The reaction RuCpEt(CO)2 → Ru(C5H5)Et(CO)* + CO (RuCpEt(CO)2 = dicarbonyl(cyclopentadienyl)(ethyl)ruthenium) at a full inhibitor layer of bis(dimethylamino)dimethylsilane (bound by SiMe2(NMe2)2 + H* → SiC4H12N* + C2H7N; 0.7 per nm²) on methylated a-SiO₂ (SiOCH model) with 2.8 Si-CH₃ and 1.4 OH per nm² (supercell area of 1.45 nm²) was studied in ωB97M-V//r2SCAN+rVV10 (remark: not checked against measurements; from a constrained structure, not a true saddle; one patch of a glass that a learned potential made; the slab may have a lower form), where its ETS relative to the separated reactants equals 1.86 eV, its surface reaction barrier starting from the adsorbed state equals 2.61 eV and its ETS(inhibited) − ETS(uninhibited), each at its best site equals 0.47 eV.